r²SCAN predicts that tetragonal Ni2B (dinickel boride) (space group I4/mcm, #140) (cell and coordinates from the r²SCAN meta-GGA) has a ballistic conductance per area (across the (001) plane) of 1.10 ×10¹⁵ S/m², a ballistic conductance per area (across the (100) plane) of 0.818 ×10¹⁵ S/m², a ballistic conductance per area (across the (110) plane) of 0.881 ×10¹⁵ S/m², a ballistic conductance per area (across the (101) plane) of 1.04 ×10¹⁵ S/m² and a ballistic conductance per area (across the (111) plane) of 1.02 ×10¹⁵ S/m².

ωB97M-V/SMD//B3LYP-D4 predicts that the reaction of HF(aq) with the low-k SiOCH model cluster Si(CH3)3-OH that cleaves the Si–O bond (3 extra explicit H2O, [etchant] = 1 M, direct route, no adduct) (remark: this method missed its lab check) has a Gibbs energy barrier at 25 °C (largest rise from the reactants or any minimum reached first) of 97.5 kJ/mol, a log10 of the Eyring rate per bond in s⁻¹ (25 °C, 1 mol/L of etchant) of -4.3 and a log10 of the second-order Eyring rate constant per bond in L mol⁻¹ s⁻¹ (25 °C, dilute limit) of -4.3.

r2SCAN+rVV10 on rescaled PBEsol geometries predicts that the ledge along [010] on the (100)-oriented surface of cubic Al (aluminum) (space group Fm-3m, #225) (unreconstructed, monatomic step, from vicinal (401), terrace width 8.0 Å) (remark: rough, as it depends on the slab's thickness; such dipoles came out smaller than the few measured ones) has a step dipole moment per period (positive if it lowers the work function) of 0.051 D.

rev-vdW-DF2 on r2SCAN+rVV10 geometries gives one HF molecule on free-standing monolayer 1H-WS2 with two S vacancies, one in each face and as close as they can be (remark: r2SCAN+rVV10 missed its lab check on the few such cases measured; one such state, which may not be the lowest) an energy relative to the free gas (dissociated and chemisorbed) of -0.63 eV.

r2SCAN+rVV10 gives the reaction Si-O + HBr → Si-Br + H-O of one molecule with one Si-O bond in amorphous SiO2 (at one 1.62 Å bond picked for a low product, with the attacked Si bonded to 4 O, and the leaving O to 2 Si at an angle of 143° to the bond, with the molecule beside it, before it reacts) (remark: a learned potential made the glass) a distance from the attacked Si to the leaving O of 1.63 Å, a distance from the attacked Si to the molecule's Br of 3.68 Å, a distance from the molecule's Br to the transferred H of 1.43 Å and a distance from the leaving O to the transferred H of 2.85 Å.

r2SCAN+rVV10 predicts that a free-standing (112) slab of tetragonal (P42/nmc) Hf0.5Zr0.5O2 with 8 cation layers ((hkl) in the 3.6 × 3.6 × 5.2 Å cell setting, Hf/Zr ordered in alternate planes, 2×1 in-plane supercell, no adsorbates) (remark: not checked against measurements; it may have no barrier to the lower form; only metastable) has a polar displacement of the cations relative to the anions in the film's middle (in-plane magnitude) of 0.035 Å and a polar displacement of the cations relative to the anions in the film's middle (out-of-plane magnitude) of 0.000 Å.

r²SCAN predicts that Al-site As at the (11-20) prism-plane stacking fault in hexagonal AlN (aluminum nitride) (space group P63mc, #186) (displacement vector 1/2[1-101], charge state 0) (remark: not checked against measurements) has a segregation energy (on the site nearest the fault plane, negative if bound) of -0.975 eV.

B2GP-PLYP-D3(BJ)//ωB97X-D3(BJ) predicts that the gas-phase dissociative electron attachment e⁻ + TaPhF4 → TaF4 + Ph⁻ (remark: not checked against measurements) has a thermochemical threshold energy at 0 K of 2.62 eV.

ωB97M-V/C-PCM//B3LYP-D4 gives the removal of residual Cl from SiO2 via Si–Cl cleavage by OH⁻(aq) in the cluster model Si(OSiH3)3-Cl (3 extra explicit H2O, [etchant] = 1 M, direct route, no adduct) (remark: this method missed its lab check; the change with temperature is unreliable) a log10 of the Eyring rate per bond in s⁻¹ (80 °C, 1 mol/L of etchant) of 4.2.

scalar-relativistic r2SCAN predicts that a pair of neutral Kr and Mo atoms in vacuum (lowest electronic state identified) has a highest occupied orbital energy (3.5 Å apart) of -4.61 eV.

LAK on r2SCAN+rVV10 geometries predicts that 2H-WS2:Ta (P63/mmc, 12.5% W-site substitution, [Ta] = 2.3×10²¹ cm⁻³) (layered bulk crystal, periodic neutral dopants, pristine r2SCAN+rVV10 cell, no SOC) (remark: not checked against measurements) has a dopant scattering potential for holes (rms matrix element times cell volume, between states 1.14 Å⁻¹ apart and 0.96 eV from the band edge) of 83 eV Å³.

RPBE gives S on the Al sublattice at the Σ5 (310)[001] symmetric tilt GB of Cu3Au-type Al3Sc (area per solute atom of 1.06 nm²) (remark: not checked against measurements) a segregation energy from a substitutional site in bulk Al3Sc (negative if bound) (most stable site) of -1.70 eV.

BEEF-vdW on rescaled rev-vdW-DF2 geometries gives Si-terminated Mo3Si(110) with one Mo atom 2.4 Å below the surface replaced by In (remark: the same calculation in rev-vdW-DF2 missed its lab check on pure metals) a substitution energy (In taken from gaseous InH3 minus 3/2 H2, Mo returned to solid Mo) of 0.84 eV and a segregation energy (from the like site 4.1 Å deep, negative if this site is favored) of -0.10 eV.

HSE06 on r2SCAN geometries predicts that an O atom (bonded to 1 In and 3 Zn; 2.59 Å from the defect) at interstitial H (charge +1; as a hydroxyl; nearest metals Zn at 2.5 Å, Zn at 2.6 Å, In at 2.6 Å, In at 2.6 Å and Zn at 2.8 Å) in amorphous oxide of In and Zn in the atomic ratio 1:2 (remark: such values missed their lab check; a learned potential made the glass) has a quadrupole coupling C_Q of ¹⁷O of 2.20 MHz.

a mean-field microkinetic model on RPBE//rev-vdW-DF2 (worse than guessing on published processes) predicts that thermal ALD of NiAl on Al/Ni-terminated NiAl(110) from NiCp(NO), then AlH3(N(CH3)3) (doses: 10 Pa for 2 s then 100 Pa for 10 s, with 5 s purges) (remark: this model missed its lab check; the model has no sink for the precursor's carbon, so any that stays limits growth; saturation is unsure, as dense layers rebuild the surface; the cycles deposit an excess of the co-reactant's metal, off the film's composition; the co-reactant alone keeps depositing its own metal) has a net Al growth per cycle (400 °C) of 1.1e+07 atoms/nm² and a net Ni growth per cycle (400 °C) of 0.30 atoms/nm².

transition-state theory on HSE06-D3(BJ)//r2SCAN+rVV10 gives (cyclopentadienyl)tris(dimethylamido)hafnium adsorbed on a full inhibitor layer of methanesulfonic acid (bound by MeSO3H + OH* → CH3SO3* + H2O; 4.2 per nm²) on amorphous HfO2 with 6.7 OH per nm² (1.19 nm² cell) (remark: not checked against measurements; one patch of a glass that a learned potential made; with estimated vibrations) a Arrhenius activation energy of molecular desorption (250 °C) of 0.76 eV, a log10 of the rate constant of molecular desorption in s⁻¹ (150 °C) of 10.0, a log10 of the rate constant of molecular desorption in s⁻¹ (250 °C) of 11.8 and a log10 of the rate constant of molecular desorption in s⁻¹ (350 °C) of 13.0.

harmonic transition-state theory on RPBE//rev-vdW-DF2 gives *CHCHCHCCH → *CHCHCHC + *CH on the Si-terminated (111) facet of CoSi2 (remark: the surface itself rearranges) a log10 of the forward rate constant in s⁻¹ (200 °C) of -9.3, a log10 of the forward rate constant in s⁻¹ (300 °C) of -5.4, a log10 of the forward rate constant in s⁻¹ (400 °C) of -2.6 and a log10 of the backward rate constant in s⁻¹ (300 °C, per site at unit coverages) of 7.6.

LAK on r2SCAN geometries predicts that an In atom (with a share of the trapped electrons; neighbours O at 2.13, 2.29 and 2.50 Å; nearest metal Zn at 3.02 Å; 3.78 Å from the defect) at interstitial H (charge -1; as a hydroxyl; nearest metals Zn at 2.5 Å, In at 2.7 Å, In at 2.9 Å, Zn at 3.0 Å and In at 3.4 Å) in InGaZnO4 (amorphous, low density, 5.24 g/cm³) (remark: such values missed their lab check, which had only other elements; a learned potential made the glass; the structure isn't a minimum in HSE06; it may ionize in a larger cell; metals trap two of the electrons, and in HSE06 such forms are almost never as stable as charge +1) has a quadrupole coupling C_Q of ¹¹⁵In of -359 MHz and a field-gradient asymmetry η of 0.55.

r²SCAN predicts that the Σ35 (513)[11-2] symmetric tilt grain boundary in fcc Ir (remark: this method missed its lab check) has a grain boundary energy of 1.643 J/m² and an excess volume per area of 0.37 Å.

PBE0-D3(BJ)//ωB97X-D3(BJ) gives the gas-phase dissociative ionization e⁻ + MoCpH(CO) → MoCp(CO) + H⁺ + 2 e⁻ (remark: not checked against measurements; a ground state's spin is unsure) a thermochemical threshold energy at 0 K of 16.23 eV.

r2SCAN+rVV10 predicts that clean monoclinic WO3(001) substrate after HF adsorption (coverage 0.92 × 10¹⁴ cm⁻², molecular state) (remark: not checked against measurements) has an adsorption energy (negative if bound) of -0.85 eV.

r2SCAN+rVV10 gives the etch step (*AsF)(*F)GaF2 → the surface without it + GaF3(g) (GaF3 leaving; once the site has reacted with 3 F2) on GaAs (110) surface, no adsorbates (surface area of 1.35 nm² per cell) (remark: not checked against measurements; the products lie above the transition state; the saddle covers only part of the step) an activation barrier of 0.31 eV and an overall barrier (largest rise from any state to a later one, desorption included) of 1.58 eV.

LAK with a full core hole on r2SCAN geometries predicts that an O atom (neighbours Zn at 1.96 Å (which has 4 O), Zn at 2.02 Å (4 O), In at 2.26 Å (5 O), In at 2.27 Å (6 O); 2.52 Å from the defect) at an O vacancy (charge +2; the missing O was bonded to 2 In and 1 Zn; nearest metals In at 2.1 Å, Zn at 2.2 Å, In at 2.3 Å, Zn at 2.9 Å and In at 2.9 Å) in amorphous oxide of In and Zn in the atomic ratio 1:1 (1 eV smearing, energy calibration from the experimental ZnO peak position) (remark: such values missed their lab check; a learned potential made the glass) has an onset of the O K-edge absorption (where the cross-section reaches 0.25 Mb) of 531.48 eV, a centroid of the O K-edge absorption (over 528 to 548 eV) of 538.06 eV, a peak energy of the O K-edge absorption (1st of 3 peaks) of 534.2 eV, a peak energy of the O K-edge absorption (2nd of 3 peaks) of 537.3 eV and a peak energy of the O K-edge absorption (3rd of 3 peaks) of 545.2 eV.

HSE06 on r2SCAN geometries gives an O atom (bonded to 2 Ga and 1 Zn; 3.03 Å from the defect) at an O vacancy holding one H (charge +1; as H on metal; the missing O was bonded to 1 In and 2 Ga; nearest metals Ga at 2.0 Å, In at 2.0 Å, Ga at 2.4 Å, Ga at 3.5 Å and Zn at 3.5 Å) in amorphous indium gallium zinc oxide with an atomic ratio of In:Ga:Zn = 2:3:1 (remark: such values missed their lab check; a learned potential made the glass) a quadrupole coupling C_Q of ¹⁷O of 5.56 MHz.